Relaxed structures from a DFT study of interstitial Na at the Cd core of the Frank partial of interstitial type in CdTe (F-43m)

They can include metastable forms and reference structures, such as a clean host or a free molecule. Learned potentials proposed many of the starting structures, and made any amorphous part.

The defect in the dipole's cell (Cd312NaTe312, net moment 0.5 μB), relaxed in r2SCAN:
625
Lattice="24.1519 -24.6526 0.0031 23.9229 24.6526 -0.1369 0 0 18.5481" pbc="T T T"
Te 33.348 -8.588 -0.06
Cd 28.08 -7.095 -0.056
Te 28.186 -4.239 -0.068
Te 22.657 -0.447 -0.056
Cd 25.383 0.461 -0.064
Te 25.325 3.316 -0.073
Cd 28.04 4.25 -0.08
Te 19.875 7.124 -0.076
Te 28.05 7.11 -0.096
Te 35.931 8.109 -0.103
Cd 38.5 9.363 -0.107
Te 30.759 11.049 -0.119
Te 14.651 11.576 -0.068
Te 27.908 -15.635 -0.028
Cd 30.603 -14.805 -0.028
Te 14.694 -12.461 0.024
Te 30.609 -11.991 -0.037
Te 22.651 -11.824 -0.026
Cd 33.383 -11.437 -0.045
Cd 17.273 -11.226 -0.003
Cd 25.32 -10.841 -0.035
Te 9.511 -9.446 -0.001
Te 17.379 -8.385 -0.007
Cd 36.159 -8.231 -0.017
Cd 12.063 -8.141 0.022
Te 25.373 -8.001 -0.043
Cd 19.965 -7.155 -0.028
Te 36.097 -5.4 0.032
Te 12.231 -5.316 0.047
Cd 6.756 -5.091 0.013
Te 19.999 -4.297 -0.031
Cd 22.678 -3.304 -0.047
Te 6.69 -2.274 -0.001
Cd 17.073 0.3 -0.039
Te 17.03 3.304 0.011
Te 33.526 3.595 -0.011
Cd 19.756 4.24 -0.05
Cd 35.866 5.293 -0.042
Te 11.86 8.516 0.021
Cd 14.704 8.715 -0.044
Cd 36.915 -0.178 0.308
Cd 11.823 5.761 0.294
Cd 37.925 2.124 1.526
Te 8.043 1.552 2.009
Cd 40.433 -1.444 2.141
Cd 13.672 -1.02 2.093
Cd 45.479 2.4 2.142
Cd 32.137 -7.417 2.247
Te 40.253 -5.837 2.201
Cd 43.005 -5.188 2.185
Te 16.023 -4.667 2.24
Cd 34.962 -4.003 2.243
Cd 26.79 -3.307 2.246
Te 43.068 -2.371 2.152
Cd 8.04 -1.243 2.232
Te 34.872 -0.978 2.172
Te 26.817 -0.45 2.244
Cd 29.551 0.45 2.231
Te 40.522 1.362 2.217
Cd 5.34 2.384 2.185
Te 29.443 3.322 2.246
Te 12.861 4.072 2.234
Cd 23.914 4.224 2.248
Cd 40.022 5.833 2.187
Te 23.968 7.078 2.231
Te 32.067 7.32 2.239
Cd 26.667 8.03 2.222
Cd 18.598 8.196 2.244
Cd 34.518 8.801 2.234
Te 26.733 10.882 2.208
Te 18.652 11.055 2.227
Te 34.673 11.632 2.215
Cd 21.377 11.853 2.218
Cd 29.386 11.936 2.204
Te 21.411 14.692 2.199
Te 29.454 14.787 2.191
Cd 24.098 15.6 2.194
Cd 16.106 15.991 2.216
Cd 32.044 15.988 2.188
Te 24.094 18.434 2.176
Cd 26.743 19.426 2.18
Cd 24.096 23.223 2.165
Te 24.181 -23.261 2.277
Te 29.18 -19.457 2.278
Te 21.377 -19.443 2.312
Cd 24.005 -18.424 2.301
Te 16.036 -16.018 2.326
Te 31.914 -15.778 2.281
Te 23.96 -15.601 2.298
Cd 18.641 -14.872 2.311
Cd 26.619 -14.636 2.287
Te 34.693 -12.406 2.302
Te 18.677 -12.046 2.309
Te 26.637 -11.81 2.286
Cd 21.293 -10.912 2.293
Cd 29.341 -10.946 2.279
Te 37.477 -9.191 2.307
Te 21.341 -8.069 2.287
Te 29.377 -8.111 2.268
Cd 15.963 -7.52 2.284
Cd 24.014 -7.071 2.277
Te 8.22 -5.835 2.307
Te 32.165 -4.534 2.254
Te 24.078 -4.222 2.263
Cd 18.589 -3.4 2.289
Te 2.812 -2.393 2.322
Te 18.529 -0.519 2.284
Cd 21.235 0.463 2.258
Te 21.179 3.325 2.266
Cd 32.071 4.444 2.289
Cd 15.652 4.553 2.254
Te 37.4 4.718 2.277
Cd 7.681 6.07 2.278
Te 15.85 7.465 2.264
Cd 13.363 12.614 2.272
Cd 13.295 -11.703 2.351
Te 13.435 -8.87 2.368
Cd 10.801 -4.583 2.358
Te 10.862 -1.746 2.436
Cd 10.534 9.425 2.373
Cd 36.862 -0.027 4.12
Te 38.922 -2.052 4.426
Cd 11.78 5.429 4.449
Cd 38.911 -4.868 4.501
Cd 44.356 -1.436 4.473
Te 3.968 1.442 4.49
Te 44.325 1.375 4.491
Cd 8.936 2.35 4.541
Te 41.396 5.088 4.522
Te 28.036 7.106 4.547
Te 35.954 8.002 4.522
Cd 38.506 9.311 4.509
Te 22.688 10.859 4.534
Te 30.747 11.055 4.536
Cd 25.375 11.806 4.527
Cd 17.394 12.127 4.548
Cd 33.278 12.393 4.543
Te 25.428 14.652 4.512
Te 17.389 14.962 4.535
Cd 20.126 15.679 4.525
Cd 28.082 15.67 4.506
Te 20.131 18.503 4.509
Te 28.095 18.508 4.491
Cd 22.809 19.404 4.502
Te 22.833 22.235 4.482
Cd 25.468 -22.247 4.562
Te 25.281 -19.422 4.615
Cd 20.088 -18.513 4.645
Cd 27.921 -18.45 4.599
Te 20.017 -15.704 4.634
Te 27.915 -15.632 4.6
Cd 30.605 -14.785 4.581
Cd 22.648 -14.648 4.62
Te 14.709 -12.506 4.647
Te 30.631 -11.967 4.594
Te 22.647 -11.819 4.617
Cd 33.398 -11.356 4.614
Cd 17.268 -11.219 4.618
Cd 25.318 -10.845 4.608
Te 33.366 -8.512 4.586
Te 17.361 -8.375 4.598
Te 25.363 -8.007 4.599
Cd 36.153 -8.03 4.573
Cd 19.958 -7.174 4.606
Cd 28.07 -7.109 4.59
Te 36.099 -5.151 4.594
Cd 6.789 -5.06 4.605
Te 20.005 -4.316 4.587
Te 28.135 -4.256 4.579
Cd 14.701 -3.916 4.629
Cd 30.88 -3.446 4.574
Cd 22.681 -3.309 4.578
Te 6.805 -2.232 4.576
Cd 4.117 -1.375 4.618
Te 22.663 -0.454 4.567
Te 30.932 -0.541 4.558
Cd 17.118 0.389 4.609
Cd 25.387 0.455 4.559
Cd 33.597 0.519 4.642
Cd 41.707 2.306 4.604
Te 16.982 3.338 4.568
Te 25.321 3.31 4.568
Te 33.544 3.44 4.559
Cd 19.734 4.236 4.574
Cd 28.032 4.245 4.565
Te 8.964 5.153 4.602
Cd 35.848 5.167 4.637
Te 19.874 7.12 4.563
Cd 22.595 8.004 4.551
Cd 30.679 8.19 4.565
Te 11.843 8.275 4.625
Cd 14.655 8.674 4.573
Te 14.624 11.532 4.594
Te 9.499 -9.426 4.664
Cd 12.034 -8.082 4.688
Te 14.577 -1.062 4.683
Te 12.138 -5.25 4.752
Te 11.68 1.753 4.935
Cd 11.529 -1.105 5.067
Cd 37.715 2.031 5.621
Cd 40.436 -1.394 6.714
Te 40.233 -5.834 6.817
Cd 42.978 -5.167 6.821
Te 43.056 -2.353 6.786
Te 7.636 1.398 6.808
Te 40.279 1.399 6.817
Cd 45.538 2.376 6.824
Cd 39.943 5.79 6.827
Cd 34.536 8.732 6.849
Te 34.686 11.57 6.843
Cd 29.368 11.95 6.847
Te 21.423 14.687 6.84
Te 29.438 14.797 6.835
Cd 24.107 15.604 6.832
Cd 16.09 15.995 6.842
Cd 32.02 16.007 6.843
Te 24.114 18.439 6.82
Cd 26.765 19.433 6.809
Cd 24.1 23.238 6.795
Te 24.255 -23.242 6.919
Te 29.19 -19.403 6.93
Cd 24.003 -18.431 6.934
Te 31.907 -15.724 6.913
Te 23.967 -15.608 6.935
Cd 18.609 -14.881 6.944
Cd 26.629 -14.648 6.925
Te 34.7 -12.431 6.914
Te 18.655 -12.051 6.94
Te 26.641 -11.819 6.923
Cd 29.346 -10.956 6.916
Cd 21.275 -10.922 6.935
Te 37.441 -9.102 6.891
Te 21.327 -8.077 6.928
Te 29.377 -8.119 6.909
Cd 15.99 -7.592 6.944
Cd 32.128 -7.388 6.908
Cd 24 -7.078 6.917
Te 16.107 -4.743 6.925
Te 32.152 -4.518 6.896
Te 24.047 -4.23 6.908
Cd 34.94 -3.893 6.903
Cd 18.633 -3.39 6.908
Cd 26.757 -3.317 6.9
Te 2.825 -2.382 6.92
Te 34.878 -0.938 6.881
Te 18.568 -0.516 6.905
Te 26.781 -0.461 6.888
Cd 29.509 0.437 6.873
Cd 21.262 0.463 6.888
Cd 5.03 2.442 6.891
Te 21.164 3.325 6.893
Te 29.446 3.308 6.875
Cd 23.897 4.221 6.881
Cd 32.122 4.335 6.9
Te 37.393 4.518 6.907
Cd 7.705 6.137 6.909
Te 23.963 7.075 6.871
Te 32.087 7.238 6.856
Te 15.832 7.434 6.895
Cd 26.658 8.028 6.865
Cd 18.597 8.188 6.882
Cd 10.546 9.377 6.914
Te 26.723 10.881 6.85
Te 18.654 11.044 6.866
Cd 21.38 11.846 6.854
Cd 13.346 12.69 6.892
Te 21.382 -19.463 6.963
Te 16.011 -16.051 6.966
Cd 13.3 -11.746 6.963
Te 13.449 -8.913 6.975
Te 8.156 -5.818 6.961
Cd 8.057 -1.408 6.961
Cd 15.915 4.493 6.962
Cd 10.694 -4.508 7.091
Te 12.981 4.676 7.1
Te 10.737 -1.734 7.596
Te 11.987 2.099 7.648
Cd 37.007 -0.1 8.589
Te 14.549 -0.916 8.819
Cd 9.202 2.51 8.802
Cd 38.893 -4.89 9.13
Te 39.009 -2.08 9.054
Cd 44.317 -1.432 9.131
Te 44.214 1.382 9.112
Te 35.971 7.932 9.141
Cd 38.496 9.308 9.146
Te 20.13 18.528 9.137
Te 28.06 18.495 9.145
Cd 22.81 19.426 9.13
Te 22.811 22.258 9.11
Te 27.924 -15.619 9.249
Cd 30.618 -14.774 9.248
Te 30.64 -11.958 9.239
Te 22.642 -11.832 9.249
Cd 33.415 -11.378 9.239
Cd 25.312 -10.854 9.239
Te 33.373 -8.523 9.221
Te 25.358 -8.016 9.234
Cd 36.145 -7.978 9.2
Cd 19.956 -7.166 9.248
Cd 28.065 -7.119 9.23
Te 36.078 -5.097 9.223
Te 19.992 -4.307 9.246
Te 28.124 -4.268 9.218
Cd 14.685 -3.754 9.16
Cd 30.862 -3.44 9.219
Cd 22.67 -3.312 9.234
Te 22.648 -0.456 9.22
Te 30.87 -0.549 9.21
Cd 17.076 0.293 9.235
Cd 25.374 0.452 9.214
Te 3.895 1.43 9.246
Cd 41.563 2.274 9.176
Te 25.31 3.307 9.199
Te 33.534 3.321 9.184
Cd 19.755 4.234 9.227
Cd 28.023 4.234 9.188
Cd 35.791 5.094 9.248
Te 41.36 5.071 9.156
Te 9.049 5.248 9.217
Te 19.874 7.118 9.202
Te 28.042 7.098 9.176
Cd 22.592 8.003 9.191
Cd 30.688 8.184 9.153
Cd 14.709 8.702 9.219
Te 22.68 10.858 9.178
Te 30.751 11.048 9.155
Te 14.668 11.562 9.172
Cd 25.365 11.801 9.169
Cd 17.431 12.166 9.185
Cd 33.294 12.361 9.164
Te 25.413 14.646 9.158
Te 17.401 14.997 9.161
Cd 20.138 15.704 9.152
Cd 28.064 15.66 9.156
Cd 25.415 -22.229 9.283
Te 25.274 -19.407 9.26
Cd 20.058 -18.526 9.274
Cd 27.914 -18.435 9.251
Te 19.998 -15.716 9.262
Cd 22.632 -14.663 9.25
Te 14.691 -12.508 9.291
Cd 17.263 -11.248 9.269
Te 9.509 -9.454 9.285
Te 17.374 -8.404 9.266
Cd 12.061 -8.145 9.301
Te 12.231 -5.32 9.323
Cd 6.75 -5.083 9.293
Te 6.683 -2.267 9.279
Cd 4.019 -1.387 9.27
Cd 33.601 0.282 9.292
Te 17.03 3.296 9.287
Te 11.864 8.519 9.293
Cd 11.825 5.762 9.563
Cd 37.7 2.133 9.844
Te 8.055 1.554 11.281
Te 37.485 -9.203 11.425
Cd 40.383 -1.372 11.405
Cd 13.674 -1.023 11.365
Cd 32.08 4.4 11.418
Cd 24.068 23.227 11.442
Te 29.402 -8.093 11.545
Cd 32.166 -7.368 11.547
Te 40.225 -5.815 11.461
Cd 42.968 -5.167 11.452
Te 16.024 -4.678 11.514
Te 32.205 -4.487 11.518
Te 24.065 -4.233 11.547
Cd 34.973 -3.73 11.548
Cd 26.777 -3.32 11.549
Te 43.006 -2.345 11.452
Cd 8.045 -1.241 11.506
Te 35.088 -0.764 11.538
Te 26.786 -0.463 11.535
Cd 29.515 0.43 11.547
Cd 21.233 0.46 11.536
Te 40.171 1.414 11.481
Cd 5.356 2.389 11.457
Cd 45.414 2.378 11.455
Te 21.178 3.321 11.544
Te 29.432 3.306 11.501
Te 12.862 4.072 11.503
Cd 23.914 4.219 11.528
Te 37.375 4.419 11.514
Cd 15.653 4.549 11.527
Cd 39.89 5.767 11.456
Cd 7.688 6.074 11.55
Te 23.967 7.074 11.508
Te 32.084 7.281 11.463
Te 15.852 7.461 11.533
Cd 26.665 8.025 11.494
Cd 18.599 8.197 11.52
Cd 34.577 8.705 11.472
Te 26.728 10.878 11.484
Te 18.652 11.057 11.507
Te 34.698 11.55 11.474
Cd 21.376 11.858 11.496
Cd 29.379 11.934 11.476
Cd 13.367 12.605 11.486
Te 21.408 14.698 11.48
Te 29.45 14.786 11.466
Cd 24.093 15.609 11.474
Cd 16.104 16.015 11.482
Cd 32.036 15.994 11.463
Te 24.084 18.444 11.46
Cd 26.733 19.432 11.461
Te 24.132 -23.256 11.565
Te 21.367 -19.455 11.592
Te 29.189 -19.454 11.552
Cd 23.994 -18.424 11.578
Te 16 -16.07 11.597
Te 31.917 -15.774 11.554
Te 23.956 -15.601 11.571
Cd 18.602 -14.903 11.584
Cd 26.616 -14.632 11.56
Te 34.696 -12.402 11.577
Te 18.662 -12.071 11.582
Te 26.645 -11.804 11.558
Cd 13.298 -11.733 11.615
Cd 21.276 -10.927 11.567
Cd 29.35 -10.929 11.553
Te 13.438 -8.896 11.637
Te 21.332 -8.082 11.563
Cd 15.962 -7.533 11.556
Cd 24.005 -7.082 11.555
Te 8.22 -5.832 11.581
Cd 10.802 -4.583 11.632
Cd 18.587 -3.405 11.566
Te 2.788 -2.386 11.598
Te 18.527 -0.523 11.561
Cd 10.537 9.429 11.644
Te 10.865 -1.746 11.71
Na 37.495 0.787 13.178
Te 36.096 -5.394 13.627
Cd 33.588 0.537 13.616
Cd 36.169 -8.216 13.731
Cd 11.783 5.428 13.719
Cd 25.477 -22.247 13.818
Cd 38.839 -4.847 13.757
Te 6.804 -2.23 13.846
Te 38.854 -2.013 13.773
Cd 44.311 -1.418 13.763
Te 22.658 -0.454 13.849
Te 3.973 1.442 13.753
Te 44.155 1.393 13.774
Cd 41.511 2.341 13.778
Cd 8.95 2.35 13.813
Te 16.982 3.342 13.846
Te 25.332 3.313 13.844
Te 33.442 3.484 13.759
Cd 28.05 4.245 13.827
Cd 35.819 5.027 13.843
Te 41.342 5.124 13.791
Te 19.873 7.123 13.84
Te 28.048 7.105 13.812
Te 35.991 7.889 13.778
Cd 22.596 8.005 13.827
Cd 30.7 8.169 13.793
Cd 14.657 8.678 13.837
Cd 38.503 9.292 13.785
Te 22.686 10.86 13.811
Te 30.756 11.039 13.791
Te 14.617 11.534 13.833
Cd 25.373 11.805 13.802
Cd 17.383 12.142 13.818
Cd 33.29 12.373 13.775
Te 25.426 14.651 13.786
Te 17.37 14.979 13.808
Cd 20.109 15.694 13.796
Cd 28.079 15.667 13.783
Te 20.101 18.519 13.779
Te 28.095 18.506 13.763
Cd 22.78 19.417 13.778
Te 22.79 22.252 13.759
Te 25.283 -19.423 13.882
Cd 20.056 -18.515 13.904
Cd 27.922 -18.454 13.871
Te 20.001 -15.705 13.905
Te 27.905 -15.638 13.872
Cd 30.595 -14.801 13.855
Cd 22.634 -14.649 13.889
Te 14.708 -12.522 13.919
Te 30.609 -11.986 13.869
Te 22.646 -11.819 13.887
Cd 33.373 -11.391 13.894
Cd 17.265 -11.226 13.891
Cd 25.318 -10.843 13.877
Te 9.505 -9.444 13.921
Te 33.355 -8.554 13.861
Te 17.361 -8.381 13.873
Cd 12.036 -8.091 13.95
Te 25.373 -8.004 13.872
Cd 19.956 -7.177 13.881
Cd 28.081 -7.102 13.865
Cd 6.787 -5.058 13.878
Te 20.004 -4.318 13.866
Te 28.173 -4.249 13.862
Cd 14.702 -3.921 13.9
Cd 30.936 -3.45 13.857
Cd 22.68 -3.31 13.861
Cd 4.116 -1.374 13.883
Te 30.948 -0.537 13.858
Cd 17.118 0.393 13.884
Cd 25.379 0.459 13.85
Cd 19.735 4.239 13.851
Te 8.968 5.152 13.874
Te 11.846 8.272 13.894
Te 12.141 -5.259 14.021
Te 14.581 -1.067 13.954
Te 11.693 1.755 14.211
Cd 11.538 -1.102 14.341
Cd 36.582 -2.045 15.784
Cd 40.432 -1.411 16.022
Cd 45.532 2.384 16.023
Te 37.434 -9.165 16.135
Te 40.184 -5.807 16.091
Cd 42.936 -5.178 16.097
Cd 35.142 -4.244 16.122
Te 43.044 -2.357 16.095
Te 35.289 0.567 16.085
Te 7.645 1.396 16.076
Te 40.162 1.382 16.087
Cd 39.964 5.839 16.141
Te 23.972 7.079 16.144
Te 32.091 7.28 16.117
Cd 26.671 8.028 16.132
Cd 34.56 8.737 16.06
Te 26.731 10.88 16.12
Te 18.642 11.053 16.137
Te 34.692 11.577 16.087
Cd 21.371 11.85 16.126
Cd 29.383 11.934 16.109
Te 21.412 14.691 16.107
Te 29.445 14.784 16.102
Cd 24.098 15.603 16.102
Cd 16.065 16.019 16.115
Cd 32.026 16 16.099
Te 24.107 18.44 16.08
Cd 26.761 19.43 16.08
Cd 24.105 23.237 16.052
Te 24.246 -23.243 16.159
Te 21.38 -19.456 16.209
Te 29.188 -19.41 16.201
Cd 24.002 -18.426 16.196
Te 31.9 -15.739 16.185
Te 23.962 -15.604 16.202
Cd 18.617 -14.863 16.222
Cd 26.625 -14.645 16.197
Te 34.697 -12.457 16.184
Te 18.661 -12.035 16.217
Te 26.636 -11.817 16.195
Cd 13.304 -11.74 16.23
Cd 29.34 -10.953 16.19
Cd 21.284 -10.913 16.208
Te 13.451 -8.908 16.244
Te 21.337 -8.068 16.202
Te 29.389 -8.116 16.181
Cd 15.992 -7.587 16.217
Cd 32.147 -7.391 16.179
Cd 24.011 -7.069 16.188
Te 8.16 -5.825 16.227
Te 16.107 -4.739 16.199
Te 32.275 -4.527 16.153
Te 24.069 -4.22 16.182
Cd 18.632 -3.385 16.182
Cd 26.784 -3.309 16.172
Te 2.827 -2.384 16.184
Cd 8.06 -1.411 16.23
Te 18.567 -0.51 16.181
Te 26.802 -0.451 16.167
Cd 21.259 0.47 16.166
Cd 29.53 0.458 16.158
Cd 5.038 2.437 16.153
Te 21.172 3.331 16.169
Te 29.458 3.325 16.154
Cd 23.908 4.225 16.156
Cd 32.12 4.39 16.153
Cd 15.912 4.506 16.237
Te 37.375 4.646 16.195
Cd 7.704 6.124 16.183
Te 15.826 7.449 16.173
Cd 18.591 8.195 16.156
Cd 10.54 9.356 16.185
Cd 13.355 12.644 16.157
Te 16.011 -16.01 16.259
Cd 10.697 -4.511 16.358
Te 12.979 4.682 16.376
Te 10.739 -1.738 16.865
Te 11.99 2.104 16.925
Cd 37.564 2.026 17.134
Te 14.546 -0.91 18.095
Cd 9.199 2.507 18.08
Te 44.294 1.384 18.348
Cd 41.637 2.236 18.331
Cd 14.683 -3.749 18.433
Cd 30.954 -3.454 18.445
Te 38.932 -2.104 18.355
Cd 44.373 -1.424 18.397
Cd 33.554 0.688 18.42
Te 41.396 5.041 18.416
Cd 30.7 8.184 18.437
Te 22.681 10.86 18.446
Cd 25.37 11.799 18.437
Cd 33.299 12.368 18.411
Te 25.416 14.644 18.423
Te 17.384 14.999 18.429
Cd 20.128 15.694 18.426
Cd 28.071 15.652 18.421
Te 20.127 18.517 18.395
Te 28.064 18.488 18.41
Cd 22.809 19.413 18.397
Te 22.85 22.244 18.378
Cd 25.421 -22.235 18.521
Te 25.265 -19.413 18.523
Cd 20.077 -18.522 18.532
Cd 27.905 -18.45 18.521
Te 20.01 -15.71 18.533
Cd 22.642 -14.656 18.523
Cd 38.848 -4.953 18.451
Cd 4.026 -1.392 18.535
Te 30.976 -0.524 18.455
Te 3.9 1.425 18.506
Te 9.046 5.245 18.495
Cd 22.595 8.007 18.46
Cd 17.416 12.166 18.458
